Crystal; Space group; Case; Theory; Remark; Substitutional energy [eV]
YSc2In3N6; Pmmm; substitutional phosphorus on the nitrogen site (P(N)) (next to 2 In and 4 Sc), 1 in 12; PBEsol; -; 2.11
A15 Mo3Al; Pm-3n; Pd substituting for Mo, 1 in 24; r2SCAN-L; doubtful: it includes the strain energy of another functional's geometry; 1.05
Sc3AsTe; P21/m; substitutional lanthanum on the scandium site (La(Sc)) (12-fold site), 1 in 18; OFR2; doubtful: it includes the strain energy of another functional's geometry; -0.29
Pb2ZrNbO6; R3m; substitutional indium on the lead site (In(Pb)) (site 1 of 2), 1 in 8; HSE06; -; -1.19
stannite Cu2HgSnTe4; -; substitutional silver on the copper site (Ag(Cu)), 1 in 8; PBEsol; -; 0.08
In6P2AsSb3; Pmm2; substitutional lead on the indium site (Pb(In)) (site 6 of 6), 1 in 12; r2SCAN+rVV10; -; 1.23
Pd3Se2; Cmcm; substitutional sulfur on the selenium site (S(Se)) (8-fold site), 1 in 12; optB86b-vdW; doubtful: it includes the strain energy of another functional's geometry; 0.08
tetragonal BaTiO3; P4mm; Sr substituting for Ba, 1 in 8; rev-vdW-DF2; doubtful: it includes the strain energy of another functional's geometry; -0.18
Nb2SC MAX phase; -; substitutional tellurium on the sulfur site (Te(S)), 1 in 8; PET-OMAD-S (machine-learned potential); -; 2.31
TaPtZn2; P4mm; substitutional tungsten on the tantalum site (W(Ta)), 1 in 8; r²SCAN; -; 0.73
AuAg2; I4/mmm; Pd substituting for Ag, 1 in 18; PET-OMat-S (machine-learned potential); -; -0.22
PdAsO4; I41md; substitutional tin on the arsenic site (Sn(As)), 1 in 6; r2SCAN+SOC; doubtful: it includes the strain energy of another functional's geometry; -2.10
ordered NbAs0.25P0.75; Pm; substitutional lead on the arsenic site (Pb(As)) (site 2 of 2), 1 in 4; PBEsol; -; 3.45
Ag3Cu; P4/nmm; substitutional cadmium on the silver site (Cd(Ag)) (site 3 of 3), 1 in 24; optPBE-vdW; doubtful: it includes the strain energy of another functional's geometry; -0.15
ordered In0.5Ga0.5N; Cm; substitutional carbon on the nitrogen site (C(N)) (site 8 of 8), 1 in 16; AM05; doubtful: it includes the strain energy of another functional's geometry; 3.42
ZrTiSnS6; P3m1; substitutional scandium on the titanium site (Sc(Ti)), 1 in 4; rVV10; -; -0.71